Calculated properties

When [Mo(C2H3O2)(H2O)5]²⁺(aq) (octahedral, quartet, ligand bound by 1 carboxyl O; ligand, in any protonation state: acetate) is calculated with B3LYP-D4/C-PCM with no outer waters, the r(Mo–O_carboxyl) is 2.056 Å, the shortest Mo–O(aqua) bond length is 2.124 Å and the max. molybdenum–water bond length r(Mo–O_w) is 2.172 Å.